ZnO(10-10) on a Zr3N4(100) substrate / r2SCAN+rVV10 / work of separation (WoS) 2.06 J m⁻² / shortest nearest-neighbour distance across the interface 1.95 Å / interface dipole potential step ΔV 0.297 eV